Calculated properties

Ga3AlSb4 (P-4m2), In substituting for Ga (site 1 of 2), 1 in 12 / HSE06 / computed widest gap near the Fermi level 0.951 eV / computed gap between filled and empty levels 0.951 eV